First-principles data

An H atom (of a hydroxyl; nearest O at 0.977 and 1.91 Å; its O has Ga at 1.89 Å (which has 4 O), In at 2.17 Å (5 O)) at interstitial H (charge +1; as a hydroxyl; nearest metals Ga at 2.5 Å, Ga at 2.7 Å, In at 2.8 Å, Ga at 3.3 Å and Ga at 3.9 Å) in low-density non-crystalline InGaZnO4 (mass density 4.75 g/cm³) was studied in LAK on r2SCAN geometries (remark: such values missed their lab check, which had only other elements; a learned potential made the glass; includes a lasting rearrangement of the glass), where its C_Q (e²qQ/h) of ²H equals 0.258 MHz and its asymmetry parameter of the nuclear quadrupole interaction equals 0.05.